Computed values

Mo4SSe7 (P3m1, No. 156), biaxial ε∥ = -0.5%, (0001) plane; PBE+D3(BJ); reciprocal of the direction-averaged inverse hole effective mass 1.144 mₑ; energy relative to the unstrained structure 0.847 meV atom⁻¹; mean in-plane normal stress in the tension-positive convention -1.171 GPa
YGa2N3 (P21/m); PBE; reciprocal of the direction-averaged inverse hole effective mass 0.863 mₑ